DFT results

- hexagonal magnesium lutetium boride MgLu₂B₆ in P6₃/mmc: r²SCAN+SOC (remark: doubtful: it includes the strain energy of another functional's geometry) relative energy vs. the P6/mmm ordering with 67% heteroatomic pairs 20.37 meV atom⁻¹